Cs2Pd(N3)4 (space group P21/c), Cs vacancy
functional: r2SCAN with HSE06 band edges
remark: further charges may be stable
zero-phonon transition energy for electron capture by the q = 0 defect: 1.90 eV
Franck–Condon shift for electron capture at charge 0: 0.56 eV
mean energy of the phonons coupled to electron capture by a center of charge 0: 88 meV
classical barrier for electron capture by multiphonon emission at a center of charge 0: 0.79 eV
peak photon energy emitted if electron capture by the 0 charge state is radiative: 1.34 eV
emission FWHM at 300 K for electron capture in charge state 0: 0.54 eV

rhombohedral TbLiSe2 (space group R-3m), terbium vacancy (VTb), Δμ at the growth limit of lowest defect ΔH_f
functional: r2SCAN with HSE06 band edges
remark: further charges may be stable
E_form (E_F at midgap): 1.03 eV

beta-CdP2 (space group P43212), C on P's site, site 8b at 0.02 0.02 0.63
functional: r2SCAN with HSE06 band edges
unpaired-electron count n_unp at a net charge of +1: 0.00
unpaired-electron count n_unp at a net charge of 0: 1
unpaired-electron count n_unp at a net charge of -1: 0.00

hexagonal RuB (space group P-6m2), (0001) surface, outermost layer Ru, subsurface B
functional: r2SCAN meta-GGA
vacuum work function: 4.20 eV

tetragonal ZnPd3Sc4 (space group P4/mmm)
functional: r2SCAN meta-GGA
shortest Sc–Pd distance: 2.85 angstrom
shortest Sc–Zn distance: 2.88 angstrom

NbAs (space group I41md), dilute Cu solute
functional: r2SCAN meta-GGA
remark: it replaces Nb; with a chemical potential of -1.35 eV for the replaced atom
solution energy referenced to the solute's elemental chemical potential: 2.15 eV

BiIrSe (space group P213), (110) surface, ending in Bi over BiIrSe
functional: r2SCAN meta-GGA
shift of the outer Bi atoms toward the vacuum, relative to the slab midplane: -0.17 angstrom

GeP2Se6 (space group R3)
functional: r2SCAN+rVV10
exfoliation energy per unit area: 17.8 meV/Å²
exfoliation energy E_exf: 67 meV atom⁻¹
monolayer E_vac − E_VBM: 5.97 eV
electron affinity of the monolayer: 5.04 eV

SiC (space group P3m1), interstitial Si
functional: r2SCAN with HSE06 band edges
remark: further charges may be stable
emission linewidth at 300 K for hole capture by the +3 charge state: 0.29 eV

tetragonal SnGa2MgAs4 (space group I-42m), (0 0 1) surface, outermost layer half a layer of Ga, subsurface 2 As, from the bulk band edges
functional: r2SCAN+rVV10
ionization potential: 5.09 eV

cubic ZrMg6O8 (space group Fm-3m), interstitial oxygen (O_i), Δμ at the growth limit of lowest defect ΔH_f
functional: r2SCAN with HSE06 band edges
remark: further charges may be stable; The perfect crystal gains by a distortion that a defect or a carrier set off in another calculation, so it is probably unstable at 0 K, and these numbers are for the undistorted form
formation energy E_f of the defect with charge 0 for a Fermi level at the top of the valence band: 2.83 eV
formation energy E_f of the defect with charge -1 for a Fermi level at the top of the valence band: 4.81 eV
formation energy E_f of the defect with charge -2 for a Fermi level at the top of the valence band: 8.55 eV

tetragonal Be2SrN2 (space group I4/mcm), lithium incorporated on the beryllium sublattice (LiBe)
functional: HSE06 hybrid DFT
remark: further charges may be stable
trap level E_t − E_v (-1/0): 0.81 eV
trap depth E_c − E_t (-1/0): 2.26 eV

orthorhombic WCrYO6 (space group Pna21), (0 0 1) surface, outermost layer half a layer of YO2, subsurface O, from the bulk band edges
functional: HSE06 hybrid DFT
ionization potential: 6.62 eV

orthorhombic BeSiN2 (space group Pna21), iron incorporated on the beryllium sublattice (FeBe), Δμ at the growth limit of lowest defect ΔH_f
functional: r2SCAN with HSE06 band edges
formation energy E_f of the defect with charge -3 for a Fermi level at the top of the valence band: 19.57 eV

zeta-Mn2N, dilute zirconium incorporated on the manganese sublattice (ZrMn)
functional: r2SCAN meta-GGA
solution energy referenced to the solute chemical potential at saturation: 1.56 eV
change in volume on solute incorporation: 7.0 Å³ per solute atom
magnetic moment of the solute atom: 0.1 Bohr magnetons

monoclinic ordered Sc0.25Al0.75N (space group Cm), (1 1 -1) surface, outermost layer ScAlN2, subsurface Al2N2, from the bulk band edges
functional: r2SCAN meta-GGA
ionization potential: 4.29 eV

stannite-type CdCu2SiTe4, copper vacancy (VCu)
functional: r2SCAN+rVV10 with HSE06 band edges
trap level E_t − E_v (-1/0): 0.04 eV
trap depth E_c − E_t (-1/0): 1.25 eV

beta-Ga2O3, fluorine–carbon complex (FO–CO)
functional: HSE06 hybrid DFT
binding energy E_b (C_O (q = 0) + F_O (q = +1) → (C_O-F_O) (q = +1), isolated defects minus complex): 0.12 eV
binding energy E_b (C_O (q = -2) + F_O (q = +1) → (C_O-F_O) (q = -1), isolated defects minus complex): 1.50 eV

tetragonal Cu5La5O13 (space group P4/m), (2 1 0) surface, outermost layer O, subsurface LaCuO2 and, on the other side, outermost layer CuO, subsurface O and La2CuO
functional: r2SCAN meta-GGA
average surface energy of the two slab faces: 1.08 J/m^2
mean direction-averaged surface stress (tensile positive): 1.1 N/m

orthorhombic BiAg2Na4P (space group Amm2), interchange of one Ag atom and one Na atom, charge: 0
functional: r2SCAN meta-GGA
ΔE for site exchange of a nearby atom pair: 1.01 eV

monoclinic ordered In0.25Ga0.75N (space group Cm), magnesium incorporated on the indium sublattice (MgIn)
functional: r2SCAN with HSE06 band edges
remark: further charges may be stable
unpaired-electron count n_unp at a net charge of 0: 1
unpaired-electron count n_unp at a net charge of -1: 0.00

Mg4TiN4 (space group P-1), C on N's site, site 2i at 0.49 0.81 0.89
functional: r2SCAN with HSE06 band edges
trap level E_t − E_v (-1/0): 1.36 eV
trap depth E_c − E_t (-1/0): 1.42 eV

triclinic C16H12N2O8 (space group P-1)
functional: r2SCAN+rVV10
average volume per atom: 9.4 Å3/atom

rhombohedral Ta2Li16ON8 (space group R-3), (10-17) surface, outermost layer N (out of LiTaN2), subsurface Li, half a layer of Li, half a layer of Li, N, LiTaN (out of LiTaN2) and 2 Li
functional: r2SCAN meta-GGA
calculated surface electronic gap: 1.35 eV